[r2SCAN meta-GGA] CuMgP (P4/nmm): a-axis length = 3.822 Å, lattice constant c = 6.125 Å, ρ_calc = 4.410 g/cm^3, mean nearest-neighbor separation = 2.483 Å